DFT results

crystal; space group; case; functional; remark; result
m-HfO2; -; Ba–vacancy defect pair (BaHf–VO), charge -2, on the O site with 3 Hf at 2.04 to 2.14 Å, atom: O with 2 Hf at 1.94 to 2.04 Å and 1 Ba at 2.39 Å, 2.4 Å from the defect; r2SCAN; the vacancy's electrons may be shared out unevenly; "Bader charge of O (ground state) -1.28 e; change in the Bader charge of O (from the perfect crystal) 0.01 e"
amorphous oxide of In and Ga in the atomic ratio 2:1; -; O atom (bonded to 2 In and 1 Ga at 1.90 to 2.18 Å), melt-quench model no. 3, without defects; LAK on r2SCAN geometries; "such values missed their lab check; a learned potential made the glass"; quadrupole coupling C_Q of ¹⁷O 3.35 MHz
zinc blende AlP; -; Al-site Rh (RhAl); DD-RSH-CAM; a charge may not be stable; highest stable charge 2 e
Al2O3 on In0.5Ga0.5As(110); -; "Al atom (bonded to 1 F at 1.79 Å, 3 O at 1.83 to 1.90 Å and 1 As at 2.51 Å; bonded to the added F; 1.6 Å into the amorphous Al2O3 from the interface) at an As dangling bond (backed by two Ga and one In) with added F (charge -2; 0.7 Å into the amorphous Al2O3 from the interface) in a stack"; HSE06 ΔSCF; "atoms' shifts narrowly missed their lab check; one small model of the interface; the alloy is an ordered stand-in; the passivant doesn't stay bonded at the defect; the defect has rebonded away from its first site; the frozen core made Al's shifts 12% off in test molecules"; core-level Al 2p binding-energy shift (relative to the mean line inside the amorphous Al2O3 without the defect) -1.47 eV
amorphous SiO2 with 4.1 OH per nm²; -; "reaction O-H* + O-B(OEt)2* → (O)2B(OEt)* + EtOH (later ligand exchange; following O-H* + B(OEt)3 → O-B(OEt)2* + EtOH; the grafted B is bonded to one O of the surface), 1.45 nm² cell"; RPBE//r2SCAN+rVV10; "not checked against measurements; one patch of a glass that a learned potential made"; "reaction energy (to the separated products) 0.25 eV; reaction energy (to the adsorbed products, before desorption) 0.67 eV; desorption energy of the gaseous product -0.43 eV"
zinc blende GeSi; -; Ge-site Rh (RhGe), modeled as ordered, uncharged defects at 1E20/cm³, 1 unpaired e⁻ each; r2SCAN + T-matrix and Boltzmann transport; "this method missed its lab check; leaves out scattering by the defect's spin or reorientation; rough, as its electronic state depends on the k-points; the real, disordered material conducts heat much less well"; "mean phonon-defect scattering rate (0.5 THz) 0.26 ns⁻¹; mean phonon-defect scattering rate (1 THz) 8.9 ns⁻¹; mean phonon-defect scattering rate (1.5 THz) 350 ns⁻¹; mean phonon-defect scattering rate (2 THz) 90 ns⁻¹; mean phonon-defect scattering rate (3 THz) 74 ns⁻¹; mean phonon-defect scattering rate (4 THz) 68 ns⁻¹"
corundum (Al2O3); -; La–vacancy defect pair (LaAl–VO), M_tot = 0 μ_B at q = 0, M_tot = 1 μ_B at q = -1; HISS; -; "mass-weighted displacement ΔQ between the charge states (0/-1) 2.35 amu^½ Å; largest displacement of an atom between the charge states (0/-1) 0.16 Å"
H2O2 adsorbed on hydroxylated wurtzite ZnO(0001), with 5.6 bridging OH per nm²; -; coverage 0.92 per nm², reacted: split into O2H (on Zn) and H (on O), 1 O-H bond opened; ωB97M-V//r2SCAN+rVV10; "not checked against measurements; the slab has an unscreened polarization field; other products may be lower"; reactive adsorption energy from the gas (negative if exothermic) -1.52 eV
wurtzite GaN; P6_3mc; Al–Mn defect pair (AlGa–MnGa), charge 0, spin 2, about Cs symmetry, nucleus: Ga with 4 N at 1.94 to 1.97 Å, 3.15 Å from the atom with the most spin, mean of 2 alike; DD-PBE0 on HSE06 geometries; -; "quadrupole coupling eQVzz/h of ⁶⁹Ga 5.14 MHz; net spin on the atom (in its Voronoi cell) 0.004 electrons"
NH2/NH-terminated β-Si3N4(0001) (6.0 and 6.0 nm⁻², respectively); -; "reaction N-Si(NCO)3* + NH3 → N-Si(NCO)2(NH2)* + HNCO (co-reactant's ligand exchange; following N-H* + Si(NCO)4 → N-Si(NCO)3* + HNCO; the grafted Si is bonded to one NH of the surface), periodic cell with a 1.50 nm² cross section"; HSE06-D3(BJ)//r2SCAN+rVV10; not checked against measurements; "adsorption energy before reaction (negative if bound) -0.34 eV; reaction energy (from the separated reactants to the separated products, at the best site found) 0.36 eV"
SH/H-terminated Ge(100)-(2×1), one of each per dimer, with all SH groups on the same side of the dimer row; -; reaction S-H* + WF6 → S-WF5* + HF (first ligand exchange), 1.28 nm² slab cell; HSE06-D3(BJ)//r2SCAN+rVV10 with a ωB97M-V cluster correction; r2SCAN+rVV10 missed its lab check on barriers; "activation barrier (from the adsorbed state) 1.11 eV; transition-state energy (relative to the separated reactants) 0.75 eV; reverse barrier (from the adsorbed products) 0.61 eV; overall barrier (largest rise from any state to a later one, desorption included) 1.11 eV"
insertion MoBr4(g) + SiF2(g) → Mo(SiBrF2)Br3(g); -; -; PW6B95-D3(BJ)//ωB97X-D3(BJ); "the same calculation in ωB97M-V missed its lab check on activation energies; a lower saddle may exist"; transition-state enthalpy at 298 K (relative to the separated reactants, triplet path, step 2 of 2) -71.4 kJ/mol
V2N; P-31m; vacancy-assisted Be migration, occupying the V lattice site, associated with a missing V atom; RPBE on r2SCAN geometries; "the same calculation in r2SCAN missed its lab check; a structure wasn't relaxed in its final electronic state"; activation energy of diffusion at a fixed vacancy concentration 2.12 eV
amorphous Ga-Zn oxide (Ga:Zn = 1:2); -; "Ga atom (bonded to 6 O; 3.99 Å from the defect) at an O vacancy holding one H (charge +1; as H on metal; the missing O was bonded to 2 Ga and 1 Zn; nearest metals Zn at 1.9 Å, Ga at 2.0 Å, Ga at 2.4 Å, Zn at 3.2 Å and Ga at 3.3 Å)"; r2SCAN; "not checked against measurements; a learned potential made the glass; without the cell's charged background, about 0.2 eV higher per unit of positive charge; with the core hole its sign may differ"; "initial-state Ga 1s binding-energy shift (relative to its element's mean in the defect-free film) 0.00 eV; initial-state Ga 1s binding-energy shift (relative to the same atom without the defect) 0.05 eV"
HfZrO4; Pc; F–La defect pair (FO–LaHf), polar orthorhombic phase, Hf and Zr in alternate (001) planes, charge +1, spin 1/2, on the O site with 1 Hf and 2 Zr at a mean 2.11 Å, about C1 symmetry, nucleus: F with 2 Zr at 2.12 to 2.21 Å and 1 La at 2.45 Å, part of the defect, 3.41 Å from the atom with the most spin; HSE06; "a lower, rearranged state exists; in a test radical the isotropic part was over 25% off the all-electron value"; "principal ¹⁹F hyperfine value (smallest in size) -0.63 MHz; principal ¹⁹F hyperfine value (middle in size) -1.37 MHz; principal ¹⁹F hyperfine value (largest in size) 3.04 MHz; core-polarization part of the isotropic ¹⁹F hyperfine coupling -0.09 MHz"
amorphous ZnSnO3; -; one H2 molecule, at one cell's bottleneck, centred 1.66 Å from the nearest atom of the undisturbed glass, closest contact H to O 1.68 Å; rev-vdW-DF2 on r2SCAN+rVV10 geometries; "not checked against measurements; a learned potential made the glass; for the intact gas, which may also react with the glass; the gas reacts beyond the saddle; the energy may include a settling of the glass; a lower path may be missing; a lower site may be missing"; barrier to diffusion (highest point of the easiest path through the glass, relative to the lowest site) 1.40 eV
Al-decorated Σ5 (210)[001] symmetric tilt grain boundary in bcc W; -; 1.11 solutes per nm² of boundary; PBEsol; the same calculation in r2SCAN missed its lab check; segregation energy from its most stable site in bulk W (negative if bound) (most stable site) -0.76 eV
the reaction Al(CH3)3* → Al(CH3)2* + CH3* on Mo(110) precovered with 8.0 Cl per nm²; -; 1.12 nm² cell; rev-vdW-DF2; "this method missed its lab check on clean surfaces' barriers; the saddle has no imaginary mode on a rigid slab; the layer rearranges into a higher form than its reference, and a lower one may exist"; "activation barrier from the adsorbed reactant 0.87 eV; energy of the transition state relative to the gas-phase reactant 0.37 eV"
clean (010) surface of the β polymorph of Ga2O3; -; "band of the umbrella of CH3 bonded to N (mixed with the antisymmetric deformation of CH3 bonded to Si; 2 modes per cell) at the reacting site after the step SiMe3(NMe2) → SiMe3* + NMe2*, lateral cell size 1.4 nm²"; PBEsol; "not checked against measurements; the product may have lower forms; rough, from few k-points"; infrared intensity (per cell, summed over both in-plane directions) 6.1 km/mol
clean anatase TiO2(101) surface; -; C atom (bonded to 3 H and C) of intact adsorbed EtSH, at a coverage of 0.86/nm²; r2SCAN ΔSCF on r2SCAN+rVV10 geometries; not checked against measurements; "core-level C 1s binding-energy shift (relative to C bonded to 3 H and C in gaseous EtSH) -0.49 eV; initial-state part of the C 1s shift (relative to C bonded to 3 H and C in gaseous EtSH) 0.63 eV; final-state (screening) part of the C 1s shift (relative to C bonded to 3 H and C in gaseous EtSH) -1.12 eV"
isolated In adatom at the B-type step (triangular microfacet) on Cu(111); -; -; RPBE; the same calculation in r2SCAN+rVV10 missed its lab check on barriers; "hopping barrier on the upper terrace 0.027 eV; hopping barrier along the step's foot 0.175 eV; barrier for descending the step by a hop, from its upper edge 0.237 eV; Ehrlich-Schwoebel barrier by a hop (descent saddle less terrace saddle) 0.206 eV; barrier for descending the step by exchange, from its upper edge 0.233 eV; Ehrlich-Schwoebel barrier by exchange (descent saddle less terrace saddle) 0.202 eV"
amorphous oxide of In and Zn in the atomic ratio 1:5; -; "O atom (of a hydroxyl; neighbours Zn at 2.06 Å (which has 4 O), Zn at 2.14 Å (5 O), Zn at 2.15 Å (4 O); H at 0.976 Å; 0.98 Å from the defect) at interstitial H (charge -1; as a hydroxyl; nearest metals Zn at 2.4 Å, Zn at 2.5 Å, Zn at 2.7 Å, Zn at 2.8 Å and In at 2.8 Å)"; r2SCAN; "such values missed their lab check; a learned potential made the glass; it may ionize in a larger cell; metals trap two of the electrons, and in HSE06 such forms are almost never as stable as charge +1; includes a lasting rearrangement of the glass"; "quadrupole coupling C_Q of ¹⁷O -6.01 MHz; field-gradient asymmetry η 0.45"
baddeleyite (ZrO2); -; Ga–vacancy defect pair (GaZr–VO), charge -2, spin 1/2, on the O site with 3 Zr at a mean 2.09 Å, about C1 symmetry, nucleus: Zr with 7 O at 2.09 to 2.27 Å, 3.36 Å from the atom with the most spin; PBEsol on HSE06 geometries; "hardly checked against measurements for such a metal; much of the isotropic part may be the PAW potential's error; the isotropic part is numerically unsure by about 3 MHz; the orbital term is left out, and may be large; the isotropic part lacks core polarization"; isotropic ⁹¹Zr hyperfine coupling a 11.5 MHz
TiSi2; Fddd; Si-site Be (BeSi), rich limits from the elemental reference phases or the onset of spontaneous vacancy formation, neglecting secondary compound phases; RPBE on r2SCAN geometries; not checked against measurements; "solution energy (Ti-rich, Be from bulk Be) 0.25 eV; solution energy (Si-rich, Be from bulk Be) 1.03 eV"
amorphous oxide of In and Ga in the atomic ratio 1:1; -; "O atom (bonded to 1 In and 2 Ga; 3.46 Å from the defect) at interstitial H (charge +1; as a hydroxyl; nearest metals Ga at 2.4 Å, Ga at 2.4 Å, In at 2.8 Å, In at 2.9 Å and Ga at 3.0 Å)"; LAK on r2SCAN geometries; "such values missed their lab check; a learned potential made the glass; includes a lasting rearrangement of the glass"; quadrupole coupling C_Q of ¹⁷O 5.99 MHz
CoSi2; Fm-3m; randomly distributed substitutional Pt on Co sites, Co-site fraction 36%, overall site fraction 12.1/100; r2SCAN on PBEsol geometries; -; density of states at the Fermi level 0.25 states/(eV atom)
amorphous InGaZnO4 bearing 6.9 OH groups per square nanometer; -; "O atom (in a molecule with no bond to the surface; bonded to H and O; donating an H bond to O; one of 2 alike) of intact adsorbed H2O2, at a coverage of 0.86/nm²"; r2SCAN+rVV10; "one small patch, and a learned potential made the glass; the surface is metastable, as it has a lower form"; "bond length O-H 1.00 Å; bond length O-O 1.46 Å; hydrogen-bond length from H to its acceptor (donated to O) 1.69 Å; height above the adsorbate-free surface's top heavy atom -1.8 Å"
F diffusion along the coincidence interface of Ru(0001) with Si-terminated 3C-SiC(111); -; periodic interface cell with 4:3 surface cells, 30° between the lattices, SiC strain 1.4% × 1.4%; RPBE; "the same calculation in r2SCAN missed its lab check; an idealized interface; not relaxed in its magnetic state"; segregation energy from its most stable site in bulk Ru (negative if bound) -2.90 eV
HfF4 (-111) surface; -; reaction Hf* + 4 F* + 3 Hacac(g) → Hf vacancy + HfF(acac)3(g) + 3 HF(g) at a top Hf atom (originally bonded to 6 F), lateral cell area of 1.78 nm²; ωB97M-V//r2SCAN+rVV10; r2SCAN+rVV10 missed its lab check on which materials etch; overall reaction energy per atom removed 2.39 eV
zinc-blende GaP; F-43m; Pt on Ga's site, net spin 1 μB at charge 0 and 0 μB at charge -1; HSE06 + one-dimensional multiphonon theory; "the spin is unsure; a lower electronic state was found; from an extrapolated curve; other routes probably dominate; such values missed their lab check badly, and real capture can be far faster"; "direct multiphonon capture cross-section at 300 K (hole capture at charge -1) 6.8e-20 cm²; direct multiphonon capture cross-section at 150 K (hole capture at charge -1) 2.1e-22 cm²; direct multiphonon capture cross-section at 450 K (hole capture at charge -1) 2.3e-18 cm²; direct multiphonon capture coefficient at 300 K (hole capture at charge -1) 9.8e-13 cm³/s; activation energy of the capture cross-section near 300 K (hole capture at charge -1) 0.23 eV"
TaN; P-62m; interstitial Mo (Mo_i) diffusion; PBEsol on r2SCAN geometries; "not checked against measurements; may not be converged with the cell's size; a lower path may be missing"; solution energy at the highest saddle (against bulk Mo) 11.35 eV
bilayer of boron phosphide on WSSe (Se-W-S from the bottom) sliding from AbA Ba to AbA Cb stacking; -; stacking notation starts at the bottom, capitals mark anions, common in-plane lattice imposed on the layers; optB86b-vdW; "not checked against measurements; sensitive to the choice of valence shells"; "interlayer binding energy (in AbA Cb stacking) 24.87 meV/Å²; sliding barrier (out of AbA Cb stacking) 27.91 meV per unit cell; sliding barrier per area (out of AbA Cb stacking) 3.107 meV/Å²; sliding barrier (out of AbA Ba stacking) 0.44 meV per unit cell; peak interlayer shear stress (out of AbA Cb stacking) 576 MPa"